{"formula": "ScInTeO6", "sg": "P312", "xc": "r2SCAN meta-GGA", "n-type DOS effective mass [mₑ]": 0.44, "conduction band effective density of states Nc at 300 K [cm^-3]": 7.3e+18, "energy separation between the two lowest conduction bands [eV]": 1.79, "mh [mₑ]": 4.9, "valence band DOS mass [mₑ]": 15, "NV (300 K) [cm^-3]": 1.4e+21}
{"formula": "SrPd2P3", "sg": "P21/c", "xc": "r2SCAN meta-GGA", "n-type DOS effective mass [mₑ]": 1.5, "conduction band effective density of states Nc at 300 K [cm^-3]": 4.5e+19, "energy separation between the two lowest conduction bands [eV]": 0.00, "mh [mₑ]": 0.42, "valence band DOS mass [mₑ]": 1.4, "NV (300 K) [cm^-3]": 4.1e+19}
{"formula": "CaTa2O6", "sg": "C2/m", "xc": "r2SCAN meta-GGA", "n-type DOS effective mass [mₑ]": 1.9, "conduction band effective density of states Nc at 300 K [cm^-3]": 6.5e+19, "energy separation between the two lowest conduction bands [eV]": 0.41, "mh [mₑ]": 1.8, "valence band DOS mass [mₑ]": 3.0, "NV (300 K) [cm^-3]": 1.3e+20}
{"formula": "CeMn2I8", "sg": "C2/m", "xc": "r²SCAN+U+rVV10", "n-type DOS effective mass [mₑ]": 21, "conduction band effective density of states Nc at 300 K [cm^-3]": 2.4e+21, "energy separation to the next conduction band of the same spin [eV]": 0.05, "mh [mₑ]": 3.2, "valence band DOS mass [mₑ]": 3.7, "NV (300 K) [cm^-3]": 1.8e+20}
{"formula": "C7H11NOS", "sg": "P-1", "xc": "r²SCAN+rVV10", "n-type DOS effective mass [mₑ]": 3.7, "conduction band effective density of states Nc at 300 K [cm^-3]": 1.8e+20, "energy separation between the two lowest conduction bands [eV]": 0.37, "mh [mₑ]": 6.3, "valence band DOS mass [mₑ]": 7.6, "NV (300 K) [cm^-3]": 5.3e+20}
{"formula": "C8H10N4NiO6S2", "sg": "P-1", "xc": "r²SCAN+rVV10", "n-type DOS effective mass [mₑ]": 6.9, "conduction band effective density of states Nc at 300 K [cm^-3]": 4.6e+20, "energy separation to the next conduction band of the same spin [eV]": 0.42, "absolute energy difference between the majority- and minority-spin conduction band edges [eV]": 0.79, "mh [mₑ]": 2.1, "valence band DOS mass [mₑ]": 1.7}
{"formula": "TmFeO3", "sg": "Pnma", "xc": "r²SCAN+U", "n-type DOS effective mass [mₑ]": 3.4, "conduction band effective density of states Nc at 300 K [cm^-3]": 1.6e+20, "energy separation to the next conduction band of the same spin [eV]": 0.00, "mh [mₑ]": 3.3, "valence band DOS mass [mₑ]": 5.4, "NV (300 K) [cm^-3]": 3.1e+20}
{"formula": "Ac3Al2TiO9", "sg": "C2/m", "xc": "r²SCAN+U", "n-type DOS effective mass [mₑ]": 2.1, "conduction band effective density of states Nc at 300 K [cm^-3]": 7.6e+19, "energy separation to the next conduction band of the same spin [eV]": 0.09, "mh [mₑ]": 15, "valence band DOS mass [mₑ]": 7.4, "NV (300 K) [cm^-3]": 5e+20}
{"formula": "Rb2MgCdF6", "sg": "Fm-3m", "xc": "r2SCAN meta-GGA", "n-type DOS effective mass [mₑ]": 0.54, "conduction band effective density of states Nc at 300 K [cm^-3]": 1e+19, "energy separation between the two lowest conduction bands [eV]": 3.80, "mh [mₑ]": 19, "valence band DOS mass [mₑ]": 42, "NV (300 K) [cm^-3]": 6.7e+21}
{"formula": "C4H11NO4", "sg": "Pca21", "xc": "r²SCAN+rVV10", "n-type DOS effective mass [mₑ]": 8.2, "conduction band effective density of states Nc at 300 K [cm^-3]": 5.9e+20, "energy separation between the two lowest conduction bands [eV]": 0.00, "mh [mₑ]": 7.1, "valence band DOS mass [mₑ]": 6.2, "NV (300 K) [cm^-3]": 3.9e+20}
{"formula": "InGeWO6", "sg": "P42nm", "xc": "r²SCAN+U", "n-type DOS effective mass [mₑ]": 5.0, "conduction band effective density of states Nc at 300 K [cm^-3]": 2.8e+20, "energy separation to the next conduction band of the same spin [eV]": 0.13, "mh [mₑ]": 4.2, "valence band DOS mass [mₑ]": 9.5, "NV (300 K) [cm^-3]": 7.3e+20}
{"formula": "SnP3O9", "sg": "P-6c2", "xc": "r2SCAN meta-GGA", "n-type DOS effective mass [mₑ]": 5.9, "conduction band effective density of states Nc at 300 K [cm^-3]": 3.6e+20, "energy separation to the next conduction band of the same spin [eV]": 0.00, "mh [mₑ]": 1.7, "valence band DOS mass [mₑ]": 6.8, "NV (300 K) [cm^-3]": 4.4e+20}
{"formula": "Ga27As26N", "sg": "F-43m", "xc": "r2SCAN meta-GGA", "n-type DOS effective mass [mₑ]": 0.048, "conduction band effective density of states Nc at 300 K [cm^-3]": 2.6e+17, "energy separation between the two lowest conduction bands [eV]": 1.17, "mh [mₑ]": 0.38, "valence band DOS mass [mₑ]": 1.3, "NV (300 K) [cm^-3]": 3.6e+19}
{"formula": "C12H14O4S", "sg": "P21", "xc": "r²SCAN+rVV10", "n-type DOS effective mass [mₑ]": 2.5, "conduction band effective density of states Nc at 300 K [cm^-3]": 1e+20, "energy separation between the two lowest conduction bands [eV]": 0.22, "mh [mₑ]": 25, "valence band DOS mass [mₑ]": 16, "NV (300 K) [cm^-3]": 1.6e+21}
{"formula": "Rb3Ta3O6(BO3)2", "sg": "P-62m", "xc": "r2SCAN meta-GGA", "n-type DOS effective mass [mₑ]": 0.63, "conduction band effective density of states Nc at 300 K [cm^-3]": 1.3e+19, "energy separation between the two lowest conduction bands [eV]": 0.41, "mh [mₑ]": 5.1, "valence band DOS mass [mₑ]": 11, "NV (300 K) [cm^-3]": 9.4e+20}
{"formula": "CsTlTeF6", "sg": "P3", "xc": "r2SCAN meta-GGA", "n-type DOS effective mass [mₑ]": 1.8, "conduction band effective density of states Nc at 300 K [cm^-3]": 6e+19, "energy separation between the two lowest conduction bands [eV]": 0.47, "mh [mₑ]": 2.1, "valence band DOS mass [mₑ]": 2.1, "NV (300 K) [cm^-3]": 7.7e+19}